Computed values

BaSrCaReS6 (I-4) was studied in r2SCAN (remark: doubtful: it includes the strain energy of another functional's geometry), where its ΔE_mix vs. I4/m Ba2CaReS6 and I4/m Sr2CaReS6 equals -1.396 meV/atom.